{"formula": "Pt-Cu compound Pt7Cu", "sg": "Fm-3m, cubic", "case": "uniaxially strained by -1% along [111]", "xc": "GFN1-xTB (tight binding)", "E(ε) − E(0) [meV/atom]": 0.072, "uniaxial normal stress (compression negative) [GPa]": -0.429}
{"formula": "Cr7Pb", "sg": "I4/mmm", "xc": "DFT (r2SCAN)", "remark": "doubtful: it relaxed to a cell whose proportions differ from the given one's by over 8%", "wavenumber of the lowest-lying optical phonon at the Brillouin zone centre (negative if imaginary) [cm^-1]": 96.59}
{"formula": "CoNiV4Se8 (cobalt nickel vanadium selenide)", "sg": "P-1, triclinic", "case": "at 5 GPa", "xc": "MS-B86bl", "computed energy band gap [eV]": 0.00}
{"formula": "AgBC4PN3", "sg": "R3m", "case": "-1.2% uniaxial strain along [11-20]", "xc": "hybrid DFT (HSE06)", "length of lattice vector c [Å]": 10.88, "mass density [g/cc]": 1.911, "avg. NN distance rNN [Å]": 1.380, "distance from nitrogen to the closest atom in its first coordination shell [Å]": 1.151, "maximum first-shell N–neighbour separation r_max [Å]": 1.151, "mean ε_trans [%]": 0.484}
{"formula": "W3NbS3Se5", "sg": "P3m1, trigonal", "case": "-2% equibiaxial strain in (0001)", "xc": "r2SCAN+D3(BJ)", "cell volume per atom [Å^3/atom]": 19.2}
{"formula": "V5Mn6Si (vanadium manganese silicide)", "sg": "Cmmm, orthorhombic", "xc": "MACE-MPA-0 (machine-learned potential)", "remark": "without LO-TO splitting", "highest-frequency Γ mode without LO–TO splitting [cm^-1]": 306}
{"formula": "C2H9N4O4As", "sg": "Cc, monoclinic", "case": "keeping the C2H9N4O4P lattice", "xc": "RS-DDH", "computed direct gap Eg,dir [eV]": 8.298}
{"formula": "Ag2ZnGeTe4", "sg": "I-42m", "xc": "DFT (r2SCAN)", "lattice parameter a [Å]": 6.152, "length of lattice vector c [Å]": 12.93, "mass density [g/cc]": 5.865, "avg. NN distance rNN [Å]": 2.675}
{"formula": "GeBiTe3", "sg": "R-3, rhombohedral", "xc": "r2SCAN+D3(BJ)", "E_form [eV per atom]": -0.19}
{"formula": "Ba3HfTi2O9 (barium hafnium titanium oxide)", "sg": "Amm2, orthorhombic", "case": "-1.5% equibiaxial strain in (010)", "xc": "DFT (r2SCAN)", "maximum first-shell Hf–neighbour separation r_max [Å]": 2.073, "lattice strain Δd/d0 of the (010) planes [%]": 0.809}
{"formula": "Nb2CSe2", "sg": "R-3m, rhombohedral", "case": "keeping the Nb2CS2 lattice", "xc": "r2SCAN+D3(BJ)", "avg. NN distance rNN [Å]": 2.364, "mean distance between the selenium site and the 3 closest atoms [Å]": 2.586}
{"formula": "SnSi4C", "sg": "Imm2, orthorhombic", "case": "-3.6% equibiaxial strain in (001)", "xc": "rSCAN", "density of states within about 0.2 eV of the Fermi energy [states/eV per atom]": 0.205}
{"formula": "MgVO3 (magnesium vanadium oxide)", "sg": "Cmcm, orthorhombic", "case": "-3% equibiaxial strain in (010)", "xc": "DFT (r2SCAN)", "magnetic moment per atom [Bohr magnetons per atom]": 0.20}
{"formula": "BaSc2FeO6", "sg": "R-3", "case": "+1.5% shear strain between [0001] and [1-100]", "xc": "CHGNet 0.3.0 (machine-learned potential)", "E(ε) − E(0) [meV/atom]": 0.243, "τ [GPa]": 0.330}
{"formula": "La-Fe-Al compound LaFeAl4", "sg": "Pmma, orthorhombic", "xc": "hybrid DFT (HSE06)", "density of states within about 0.4 eV of the Fermi energy [states/eV per atom]": 0.373}
{"formula": "PbCd3Te4 (lead cadmium telluride)", "sg": "R3m, rhombohedral", "case": "keeping the PbZn3Te4 lattice", "xc": "DFT (PBEsol)", "reciprocal of the direction-averaged inverse hole effective mass [m_0]": 0.396}
{"formula": "FeSi-type AlPt", "case": "uniaxially strained by +1% along [110]", "xc": "HSEsol", "density of states within about 0.2 eV of the Fermi energy [states/eV per atom]": 0.149, "E(ε) − E(0) [meV/atom]": 0.991, "uniaxial normal stress (compression negative) [GPa]": 2.289}
{"formula": "Ga2S2Te", "sg": "I4_1md, tetragonal", "case": "uniaxially strained by +1% along [100]", "xc": "hybrid DFT (HSE06)", "length of lattice vector c [Å]": 10.24, "mass density [g/cc]": 4.173}
{"formula": "Rb2TeO2F4", "sg": "I4/m, tetragonal", "xc": "DFT (r2SCAN)", "elastic constant C33 [GPa]": 17.65, "elastic constant C44 [GPa]": 5.28, "VRH Poisson's ratio": 0.324, "longitudinal sound speed in the polycrystalline material [km s⁻¹]": 2.338, "speed of sound (shear waves, polycrystal) [km s⁻¹]": 1.194, "Debye temperature (elastic) [K]": 149.5}
{"formula": "ZnGeSe", "sg": "P3m1, trigonal", "xc": "PET-MAD-S 1.6 (machine-learned potential)", "E_form [eV per atom]": -0.01}
{"formula": "double perovskite NbCoSr2O6", "sg": "Fm-3m, cubic", "xc": "DFT-LDA", "remark": "doubtful", "CBM effective mass [m_0]": 0.45}
{"formula": "carbon diselenide (CSe2)", "sg": "P4_2/mnm, tetragonal", "case": "at 2 GPa", "xc": "HSE06+D3", "computed energy band gap [eV]": 2.45}
{"formula": "BaCrS2 (barium chromium sulfide)", "sg": "P4/nmm, tetragonal", "case": "-1.5% equibiaxial strain in (001)", "xc": "DFT (PBEsol)", "cell volume per atom [Å^3/atom]": 22.4}
{"formula": "Sc-Zr-Bi compound ScZrBi", "sg": "P4/nmm, tetragonal", "xc": "DFT (r2SCAN)", "remark": "without LO-TO splitting", "highest-frequency Γ mode without LO–TO splitting [cm^-1]": 234}